Calculated properties

r2SCAN ΔSCF run on low-density amorphous InGaZnO4 (5.24 g/cm³), O atom (neighbours Ga at 1.83 Å (which has 4 O), Zn at 1.93 Å (4 O), Zn at 1.95 Å (4 O)), pristine structure from quench run 8 (remark: not checked against measurements; a learned potential made the glass) finished: ΔE_B(O 1s) with respect to the pristine-film O average = 0.07 eV